First-principles data

When SiCl3CH2CHCH2 on the mixed nickel/silicon-terminated NiSi (111) surface is calculated with optB88-vdW//rev-vdW-DF2 (remark: the same calculation in rev-vdW-DF2 missed its lab check on binding energies), the harmonic ΔG_ads at 200 °C, 10 Pa is -0.35 eV, the harmonic ΔG_ads at 300 °C, 10 Pa is -0.04 eV and the harmonic ΔG_ads at 400 °C, 10 Pa is 0.27 eV.
When a regular Al-O bond near the interface of Al2O3 on GaN(0001) (1.6 Å into the amorphous Al2O3 from interface 1, the Ga face, (0001), of GaN against Al2O3, total charge 0, reaction: among the atoms of Al-O + H2, a step that breaks Ga-O, O-Al and H-H and forms Ga-H and O-H) is calculated with r2SCAN + transition-state theory with a kT/h prefactor (remark: one path at one site in one model; a more direct path may be much lower; not checked against measurements), the log10 of the ZPE-corrected forward rate constant in s⁻¹ at 125 °C is 2.5, the log10 of the ZPE-corrected forward rate constant in s⁻¹ at 400 °C is 7.0, the log10 of the backward rate constant in s⁻¹, including ZPE correction, at 125 °C is 9.2 and the log10 of the backward rate constant in s⁻¹, including ZPE correction, at 400 °C is 10.9.
We ran transition-state theory on rev-vdW-DF2//r2SCAN+rVV10 on the reaction Co(CO)3(NO) → Co(CO)2(NO)* + CO* on clean (111) facet of Cu (0.88 nm² slab cell, gas phase at 10 Pa) (remark: this method missed its lab check on sticking probabilities) and found that its lg(k_rev/s⁻¹), T = 250 °C is 5.7 and its log10 of the gross forward rate per site in s⁻¹ at 250 °C, not corrected for the reverse reaction is 3.4.
We ran ωB97M-V//ωB97X-D3(BJ) on the gas-phase ion-pair formation e⁻ + Ti(SiH3)Cl3 → TiCl3⁻ + SiH3⁺ + e⁻ (remark: not checked against measurements; unsure, as CCSD(T) disagrees) and found that its thermodynamic energy threshold E_thr at 0 K is 7.39 eV.
We ran r2SCAN+rVV10//rev-vdW-DF2 on the reaction MoO2(acac)2(g) + 2 N2H4(g) → Mo(s) + 4 HCN(g) + 6 CO(g) + 9 H2(g) (acac: acetylacetonate) (remark: this method missed its lab check, putting depositions too far uphill) and found that its ΔEel for the reaction is 16.89 eV, its ΔrG at 200 °C, pi = 1 bar for every gas is 3.49 eV, its ΔrG at 300 °C, pi = 1 bar for every gas is 1.24 eV and its ΔrG at 400 °C, pi = 1 bar for every gas is -1.03 eV.
When the reaction Ru(C6H6)(tmm)(g) + 10/3 HCHO(g) → Ru(s) + 5 C2H2(g) + 10/3 CO(g) + 13/3 H2(g) (tmm: trimethylenemethane) is calculated with r2SCAN+rVV10//rev-vdW-DF2 (remark: this method missed its lab check, putting depositions too far uphill), the ΔEel for the reaction is 12.46 eV, the ΔrG at 200 °C, pi = 1 bar for every gas is 5.34 eV, the ΔrG at 300 °C, pi = 1 bar for every gas is 4.11 eV and the ΔrG at 400 °C, pi = 1 bar for every gas is 2.86 eV.
When an O atom (bonded to 1 In, 1 Ga and 1 Zn; 2.87 Å from the defect) at an O vacancy (charge 0; the missing O was bonded to 2 In, 1 Ga and 1 Zn; nearest metals Ga at 1.6 Å, Zn at 1.7 Å, In at 2.5 Å, In at 3.2 Å and Ga at 3.8 Å) in a-InGaZnO4 (low density, 5.24 g/cc) is calculated with r²SCAN (remark: not checked against measurements; a learned potential made the glass; with the core hole its sign may differ), the O 1s binding energy shift in the initial-state approximation, relative to the O mean in the pristine film is -0.33 eV and the O 1s BE shift (initial state only, same atom, defective minus pristine) is -0.34 eV.
We ran RPBE//rev-vdW-DF2 on the decomposition of surface-bound BH2Cl to surface-bound BH2 and chlorine adatom on Rh(211) and found that its activation energy (Ea) relative to the adsorbed reactant state is 0.26 eV and its ETS relative to the gas-phase reactant is -1.34 eV.
When the reaction H2O(g) → O(surface) + H2(g) on Al(110) slab, initially bare, with O surface coverage of 1.1 atoms per square nanometre (simulation cell with a 0.90 nm² cross-section parallel to the surface) is calculated with rev-vdW-DF2//r2SCAN+rVV10 (remark: r2SCAN+rVV10 missed its lab check), the average reaction energy from zero to this coverage is -1.67 eV.
When (tert-butylimido)tris(dimethylamido)tantalum adsorbed on a full inhibitor layer of (dimethylamino)trimethylsilane (bound by SiMe3(NMe2) → SiC5H14N* + ½ H2; 2.0 per nm²) on bare W(110) (1.48 nm² cell, gas at 10 Pa) is calculated with transition-state theory on rev-vdW-DF2//r2SCAN+rVV10 (remark: not checked against measurements; with estimated vibrations), the log10 θeq of the intact molecule at 250 °C, neglecting reactions is -10.7.
When the etch step (*Si)2(*SiH)GeF + HF(g) + H2O(g) → (*Si)(*SiH)GeF2 + *SiH + H2O(g) (HF breaking the Ge-Si back bond, with H2O as the proton's relay) on Si0.5Ge0.5(100)-(2×1), with one H on each dimer atom (at a site where one Ge atom starts bonded to F at 1.76, Si at 2.40, Si at 2.41, Si at 2.45 Å, 1.22 nm² cell) is calculated with rev-vdW-DF2//r2SCAN+rVV10 (remark: r2SCAN+rVV10 missed its lab check on barriers; one random arrangement of the alloy; other bonds change too), the activation energy Ea, referenced to the adsorbed state is 1.63 eV, the transition-state energy relative to the separated reactants is 0.67 eV and the barrier for the reverse step, starting from the adsorbed products is 1.05 eV.
When gaseous WO(NMe2) (name: (dimethylamido)oxotungsten) is calculated with r2SCAN-D4//ωB97X-D3(BJ) (remark: not checked against measurements; a ground state's spin is unsure), the AIE is 7.11 eV, the EA_ad is 0.86 eV and the VDE (anion) is 0.94 eV.